We ran r2SCAN on r2SCAN+rVV10 geometries on the reaction Si-N + H2O → Si-OH + H-N of one molecule with one Si-N bond in silicon-rich hydrogenated amorphous silicon nitride (SiN:H) with 13% H (modelled as Si52N56H16) (at one 1.81 Å bond picked for a low product, with the attacked Si bonded to 1 H, 2 N and 1 Si, and the leaving N to 3 Si at angles of 107° and 133° to the bond) (remark: barely checked against measurements; the glass is a bond-switching model; probably about 0.2 eV too low, to judge by coupled cluster on molecules) and found that its ETS − E(lowest state of the molecule beside the bond) is 1.01 eV.
We ran r2SCAN on a substitutional nitrogen impurity (N_O) in an amorphous oxide of In and Ga in the atomic ratio 3:1 (charge -1, as a nitride ion, with N bonded to Ga at 1.96 Å, Ga at 1.96 Å, In at 2.15 Å, In at 2.22 Å) (remark: a learned potential made the glass) and found that its highest harmonic LVM wavenumber of the defect in a rigid host is 618 1/cm and its net charge on that N (Bader partitioning) is -1.56 e.
We ran RPBE//rev-vdW-DF2 on the reaction cyclo[CH2CH2CH2CH2CHCH]* → cyclo[CH2CH2CH2CHCHCH]* + H* on Cu(111) (remark: not checked against measurements) and found that its ΔrE for separately adsorbed species is 0.94 eV.
We ran r2SCAN on r2SCAN+rVV10 geometries on a Si atom (bonded to 4 I, and to O of the surface) of intact adsorbed SiI4 on a-Al2O3 with OH coverage of 7.2 nm⁻² (areal coverage of 0.90 per square nanometer) (remark: one small patch, and a learned potential made the glass; the surface is metastable, as it has a lower form; at best metastable, as a reacted form is lower) and found that its ground-state q_Bader(Si) is 1.96 e, its Bader charge of Si with the core hole (hole charge included) is 0.83 e and its change in adsorbate Bader electron population from the ground state to the core-hole state (overestimates electron transfer) is 0.25.
When charge-compensated Ga-doped tetragonal ZrO2 (P42/nmc) with Ga on 6.25% of cation sites and vacancies on 1.56% of O sites (epitaxially strained to the (001) plane of the polar phase at -1% biaxial strain, in its own lowest-energy orientation, single Zr30Ga2O63 SQS) is calculated with r2SCAN+rVV10, the mean net Bader charge of Ga is 1.99 e, the mean net Bader charge of Zr is 2.69 e and the mean net Bader charge of O is -1.34 e.
We ran HISS on interstitial H near the interface of Hf0.5Zr0.5O2/SiO2 on Si(001) (1.5 Å into the amorphous Hf0.5Zr0.5O2 from interface 3, the second interface of SiO2 with Hf0.5Zr0.5O2, bonded to 1 O at charge +1, bonded to 1 Hf at charge -1) (remark: one site in one model; shallow levels aren't counted) and found that its equilibrium charge state at EF = E_VBM of Si is 1 e and its stable charge q with the Fermi energy at the bottom of the Si conduction band is -1 e.
We ran r2SCAN on a pair of substitutional titanium (replacing iridium) and interstitial carbon atoms in Ir (Fm-3m) (separated by 2.14 Å, 4 host atoms adjacent to both, 5 Ir around C, 108-site supercell) (remark: not checked against measurements; the interaction reaches far, so further shells and periodic images may matter) and found that its binding energy Eb (positive values indicate an attractive interaction) is 0.311 eV.
When aqueous [Fe(NH3)2(OH)(H2O)2]⁺ (trigonal bipyramidal, quintet) is calculated with B3LYP-D4/C-PCM with 12 explicit outer waters, the average Fe–NH3 bond length is 2.141 Å, the average iron–hydroxide bond distance is 1.960 Å, the ⟨r(Fe–OH2)⟩ is 2.234 Å, the number of H-bonds donated by the solute to the outer waters is 6 and the nHB accepted from outer-shell waters is 4.
We ran RPBE//r2SCAN+rVV10 on the reaction Si3H8(g) → Si2H5* + SiH3* (dissociative adsorption) at two bonded surface atoms (bare Si and bare Si) on H-terminated Si(110) except at the reaction site (surface cell area 1.25 nm²) (remark: not checked against measurements) and found that its ΔE_ads before reaction (negative if bound) is 0.24 eV and its reaction energy with the separated reactants as the zero of energy, to the product is -1.37 eV.
When a junction of two bcc Mo(110) electrodes separated by C at 12.5 atoms per nm² (sequence from the lowest layer up, close-packed atomic rows parallel to each other) is calculated with PBEsol + Landauer transport (remark: the same calculation in r2SCAN missed its lab check on sharp joins of pure metals; an idealized interface; a lower structure may exist), the RA product is 1.29 fΩ m², the electron reflection coefficient R (mean) is 60.6 % and the Landauer conductance per unit cross-sectional area is 0.4708 ×10¹⁵ S/m².
We ran r2SCAN+rVV10//rev-vdW-DF2 on the reaction Cu(acac)2* → Cu(CH3C(O)CHC(CH2)O)(acac)* + H* on Al-terminated θ-CuAl2(001) precovered with 2.7 C2H5 per nm² (1.83 nm² cell, acac: acetylacetonate) (remark: the same calculation in rev-vdW-DF2 missed its lab check on clean surfaces' barriers; the surface itself rearranges) and found that its ETS relative to the gas-phase reactant is -3.80 eV and its ΔEa,app (covered − clean), with gas-phase reference states is -0.44 eV.
When a 4-atom Ag cluster on bare monoclinic HfO2(-111) (lowest form found, unreacted with the surface) is calculated with HSE06+D3(BJ)//r2SCAN+rVV10 (remark: the same calculation in r2SCAN+rVV10 missed its lab check), the Eb/n relative to isolated adatoms (positive = attractive) is 1.00 eV, the mean adsorption energy per atom relative to free atoms (positive = exothermic) is 1.81 eV and the E_frag (2 + 2 atoms, fragments adsorbed) is 0.53 eV.